DFT results

| formula | space group | case | functional | average outward relaxation of the first-neighbor shell around the defect [Å] | largest displacement of a host atom [Å] |
|---|---|---|---|---|---|
| Ga<sub>2</sub>SeS | P-6m2, no. 187 | neutral S on the Se site, cell size N<sub>atoms</sub> = 72 | PBE+D3(BJ) | -0.036 | 0.040 |
| HfC | P63mc | neutral Hf vacancy (site 1 of 2), 32-atom cell | GGA-PBE | 0.149 | 0.226 |